Calculated properties

rearranged form of amorphous HfO2 with F, then modified (added HF: 5.0 per nm²), recoil ejection of HF from the surface, kick along the outward normal to the group HF as a whole, which has 1 F-Hf bond to the surface and whose F lies 2.49 Å below the highest atom, 1.19 nm² cell at 0 K, one trajectory after a recoil of 1.587 eV | r²SCAN molecular dynamics (remark: may be off, as the trajectory didn't conserve energy well; a learned potential made the glass) | perpendicular kinetic energy E⊥ of HF at 13.3 fs 1.31 eV | perpendicular kinetic energy E⊥ of HF at 28.3 fs 1.03 eV | perpendicular kinetic energy E⊥ of HF at 46.3 fs 0.79 eV | perpendicular kinetic energy E⊥ of HF at 64.3 fs 0.64 eV | perpendicular kinetic energy E⊥ of HF at 85.3 fs 0.52 eV | perpendicular kinetic energy E⊥ of HF at 109.3 fs 0.41 eV